Simulation summary

According to r2SCAN+rVV10, the band of the Si-O stretch of OH bonded to Si (mixed with the motion of the slab's own bonds; the higher in wavenumber of 2 such; 2 modes per cell) at the reacting site after the step O-H* + Mo(NtBu)2(NMe2)2 → O-Mo(NtBu)2(NMe2)* + HNMe2 on α-cristobalite SiO2(101) with 4.9 single silanols per nm² (1.6 nm² cell) (remark: such values missed their lab check in r2SCAN+rVV10; the product may have lower forms) has a harmonic wavenumber (intensity-weighted mean) of 957 cm-1 and a harmonic wavenumber with D in place of H of 942 cm-1.